Crystal  Symmetry  Case  Method  Remark  Electron effective mass [m₀]
YGe3O6H3  No. 160  keeping the ScGe3O6H3 lattice  vdW-DF-cx  -  0.81
Cu2ZnBr2I2  P1  -  r²SCAN  -  0.26
Al2Se3S2  No. 8  -1% uniaxial deformation along [010]  optB88-vdW  -  0.61
GaB4As3PSb  No. 1  pressurized to 6 GPa  PBEsol  doubtful  0.30
Sr2Ca2AsBiO  I4mm  +3% biaxial strain in the (110) plane, other dimensions held  r²SCAN  -  0.25
GaS  No. 166  pressurized to 4 GPa  r²SCAN+D3(BJ)  -  0.44
KYHfTiO6  No. 216  -  r²SCAN  -  0.55
CaSbAsO6  P-31m  on the lattice of SrSbAsO6  PBEsol  -  0.46
Ca5B3O9F  No. 8  shear strain of +2.25% between the [100] and [010] directions  PBEsol  -  0.57
Ag2CdSiS3Te  Cm  +1.6% biaxial strain in the (001) plane  HSE06  -  0.19
KZn2I5  C2  -  HSE06  -  0.36
BaCaScNbO6  No. 146  keeping the BaSrScNbO6 lattice  SOGGA  -  1.13
K2NaSnOF5  No. 107  -  r²SCAN  -  0.59
tetragonal ZrO2  -  shear strain of +2.25% between the [001] and [110] directions  WC  -  0.76
C6H3Cl3  No. 15  -  rVV10  doubtful  1.14
In7GaSe4S4  No. 156  -0.75% uniaxial deformation along [0001]  rev-vdW-DF2  -  0.10
C4H12Cl2PtS2  P21/c  at 1.5 GPa  LDA  doubtful  1.41
BaAsO3  No. 225  -  r²SCAN  -  0.25
RuO4  C2/c  -1% biaxial strain in the (001) plane  BEEF-vdW  -  2.92
CuPt-ordered GaP0.5As0.5  -  -  PBEsol  -  0.08
CSe  No. 62  -  r²SCAN+rVV10  -  1.07
Ca4SbBr5  No. 12  -  HSE06  -  0.47
La3LuSc2O9  No. 156  -2% equibiaxial strain in (0001)  r²SCAN  -  1.74
BaPtO3  Cmcm  -  r²SCAN  doubtful  2.10
Mg2TiO4  No. 122  -  PBEsol  -  0.53
CsHgSbCl6  No. 149  -  SCAN  -  1.29
C6H11NO2  No. 33  pressurized to 2 GPa  HSE06+D3  -  1.75
C3H5N9  No. 2  +1% equibiaxial strain in (001)  rVV10  -  2.46
AgAlSiSe4  No. 82  -  SCAN  -  0.23
PbZnS2  No. 156  -  r²SCAN  -  0.46
C10H4Cl2N4S4  No. 14  -  rVV10  -  0.72
AuGaS2  No. 122  -  r²SCAN  -  0.08